Calculated properties

Task: estimate the r²SCAN+U+rVV10 result for LiAgFeBr5 (C2/c).
Answer: DOS effective mass m*_DOS (holes) 5.6 m_e, VB effective density of states at 300 K 3.3e+20 cm⁻³ and energy offset ΔE to the next same-spin valence band 0.00 eV

Q: What does r²SCAN give for tetragonal CaTiN₂ (P4/nmm)?
A: The basal-plane hole effective mass is 0.43 m_e and the hole effective mass along [001] is 1.7 m_e.